Simulation summary

Task: estimate the MACE-MPA-0 (machine-learned potential) result for Ta4CBr [P4mm] (remark: without LO-TO splitting).
Answer: maximum zone-center phonon frequency (no LO-TO splitting) 550 cm-1

Q: What does DFT (LDA) give for ordered Ni2Ge0.75Si0.25 [Pmm2] (+0.75% strain applied along the [010] axis)?
A: The calculated band-gap energy is 0.00 eV.